clean Cu(111), surface Cu atom (bonded to 12 Cu; 2.0 Å below the surface's top heavy atom; one of 16 alike) by PBEsol ΔSCF on r2SCAN+rVV10 geometries -> BE(Cu 2p3/2) relative to the Fermi edge with single-line experimental calibration 932.78 eV, XPS chemical shift of Cu 2p3/2 from the substrate component -0.03 eV